Simulation summary

Within MACE-MPA-0 (machine-learned potential), NaAl2TaO6 (#148) (remark: without LO-TO splitting) is found to have a top optical phonon of 845 cm-1. Within r²SCAN, La2Ti2O7 (#4) (remark: without LO-TO splitting) is found to have a top optical phonon of 796 cm-1. In2PAs (#156) was studied in r²SCAN (remark: without LO-TO splitting), where its top optical phonon equals 327 cm-1. MgCdO2 (#129) was studied in SevenNet-l3i5 (machine-learned potential) (remark: without LO-TO splitting), where its top optical phonon equals 545 cm-1. FeCoAl2 (#123) was studied in EAM (force field) (remark: without LO-TO splitting), where its top optical phonon equals 290 cm-1. Within SevenNet-0 (machine-learned potential), SrOsF6 (R-3m) (remark: without LO-TO splitting) is found to have a top optical phonon of 572 cm-1. Within PET-OMat-S (machine-learned potential), Ru3Ni3GeSi5 (#99) (remark: without LO-TO splitting) is found to have a top optical phonon of 407 cm-1. Within HSE12s, Au3VSSe3 (R3m) (remark: without LO-TO splitting) is found to have a top optical phonon of 399 cm-1. CoIn8 (#189) was studied in PET-OMat-S (machine-learned potential) (remark: without LO-TO splitting), where its top optical phonon equals 154 cm-1. Within PET-MAD-S 1.6 (machine-learned potential), InNbBr5 (#74) (remark: without LO-TO splitting) is found to have a top optical phonon of 236 cm-1. Mg3HgSSe3 (#6) was studied in PET-OMAD-S (machine-learned potential) (remark: without LO-TO splitting), where its top optical phonon equals 318 cm-1. Within SevenNet-0 (machine-learned potential), BaMgAsO4F (#15) (remark: without LO-TO splitting) is found to have a top optical phonon of 784 cm-1. HfTi2B4 (#71) was studied in r²SCAN (remark: without LO-TO splitting), where its top optical phonon equals 790 cm-1. Within GGA-PBEsol, CsCl-type CuTi (remark: without LO-TO splitting) is found to have a top optical phonon of 206 cm-1. Within PET-OMat-S (machine-learned potential), LaZn2In (Fm-3m) (remark: without LO-TO splitting) is found to have a top optical phonon of 146 cm-1. Within PET-OMAD-S (machine-learned potential), Mg5ZnSSe5 (#146) (remark: without LO-TO splitting) is found to have a top optical phonon of 329 cm-1. Ti2CrIr2NiAl2 (#115) was studied in r²SCAN (remark: doubtful; without LO-TO splitting), where its top optical phonon equals 362 cm-1. Zr4P3O (#65) was studied in SevenNet-l3i5 (machine-learned potential) (remark: without LO-TO splitting), where its top optical phonon equals 438 cm-1. CHN (#107) (at 4 GPa) was studied in r²SCAN+D3(BJ) (remark: without LO-TO splitting), where its top optical phonon equals 3174 cm-1. Within PET-OMat-S (machine-learned potential), MnCoN2 (I-42d) (remark: without LO-TO splitting) is found to have a top optical phonon of 605 cm-1. Within EAM (force field), PtAu2Ag4 (#65) (remark: without LO-TO splitting) is found to have a top optical phonon of 178 cm-1. rock-salt ScP (#225) was studied in DFT-LDA (remark: without LO-TO splitting), where its top optical phonon equals 333 cm-1. Within SevenNet-l3i5 (machine-learned potential), Rb2CdGe (#63) (remark: without LO-TO splitting) is found to have a top optical phonon of 190 cm-1. Ag3BiSe4 (#31) was studied in PET-OMat-S (machine-learned potential) (remark: without LO-TO splitting), where its top optical phonon equals 159 cm-1. Within PET-OMat-S (machine-learned potential), BaCaMn4P4 (#6) (remark: without LO-TO splitting) is found to have a top optical phonon of 399 cm-1. Within MACE-MPA-0 (machine-learned potential), MnIr2Al3 (#123) (remark: without LO-TO splitting) is found to have a top optical phonon of 345 cm-1. HfZrTi2Si8 (#6) was studied in SevenNet-l3i5 (machine-learned potential) (remark: without LO-TO splitting), where its top optical phonon equals 393 cm-1. Within PET-OMat-S (machine-learned potential), alpha-USi2 (remark: without LO-TO splitting) is found to have a top optical phonon of 485 cm-1. Ba2SrY3Ag3Sn3 (#44) was studied in SevenNet-0 (machine-learned potential) (remark: without LO-TO splitting), where its top optical phonon equals 120 cm-1. Within SevenNet-l3i5 (machine-learned potential), Rh3Pt2 (#166) (remark: without LO-TO splitting) is found to have a top optical phonon of 240 cm-1. Within HSE, BaCaScTiO6 (#216) (remark: without LO-TO splitting) is found to have a top optical phonon of 793 cm-1. Within PET-MAD-S 1.6 (machine-learned potential), Cd2SnSSe2 (#164) (remark: without LO-TO splitting) is found to have a top optical phonon of 218 cm-1.